r²SCAN with semicore states gives an O atom (bonded to 1 In, 2 Ga and 1 Zn at 1.89 to 2.39 Å) in amorphous 1:3:2 indium-gallium-zinc oxide (pristine, quenched model 4) (remark: such values missed their lab check; a learned potential made the glass) a quadrupole coupling C_Q of ¹⁷O of -1.84 MHz.